With r²SCAN+rVV10 shifted to the HSE06 gap, we obtain for rubidium potassium phosphide (Rb₂K₂P₃) (Cmcm) a refractive index in the long-wavelength limit of 2.64, an ion-clamped dielectric constant of 6.98, a real part of the complex refractive index at 589 nm of 2.79, an optical anisotropy Δn in the long-wavelength limit of 0.669, a birefringence at 589 nm of 2.157 and a threshold energy for direct absorption of 1 per micrometer of 0.94 eV. Calculations on CoMn₂Fe₃(PO₄)₆ (P1) with r²SCAN+U shifted to the HSE06 gap yield a refractive index in the long-wavelength limit of 1.93, an ion-clamped dielectric constant of 3.74, a real part of the complex refractive index at 589 nm of 2.13, an optical anisotropy Δn in the long-wavelength limit of 0.227, a birefringence at 589 nm of 0.411 and a threshold energy for direct absorption of 1 per micrometer of 2.36 eV.